Computed values

Q: What does r2SCAN give for the gallium monovacancy (V_Ga) in GaP (net charge -3 e) (remark: a lower structure may have been missed; this charge state may not be the stable one)?
A: The phosphorus–vacancy separation for the 4 closest phosphorus atoms is 2.15 Å.